{"formula": "Si", "sg": "Ia-3", "case": "+1.5% uniaxial strain along [110]", "xc": "DFT (r2SCAN)", "total energy per atom referenced to zero strain [meV/atom]": 2.203, "uniaxial stress (+ tensile, − compressive) [GPa]": 2.577}